Calculated properties

At the r2SCAN level, RbTmP4O12 in P21/c shows a per-atom electron population of the occupied Rb(4p) states of 6.0, a normalized first moment of the occupied Rb 4p projected density of states about the VBM of -8.06 eV, a per-atom electron population of the occupied Tm(5d) states of 1.1, a normalized first moment of the occupied Tm 5d projected density of states about the VBM of -3.52 eV, a per-atom electron population of the occupied P(3p) states of 1.1 and a normalized first moment of the occupied P 3p projected density of states about the VBM of -5.45 eV. At the r2SCAN level, La2NbRh4As3 in P-4m2 shows a La 5d partial density of states at the Fermi level per eV per La atom of 0.31, a La 4f partial density of states at the Fermi level per eV per La atom of 0.060, a Nb 4d partial density of states at the Fermi level per eV per Nb atom of 0.42, a Rh 4d partial density of states at the Fermi level per eV per Rh atom of 0.34, an As 4s partial density of states at the Fermi level per eV per As atom of 0.008 and an As 4p partial density of states at the Fermi level per eV per As atom of 0.16.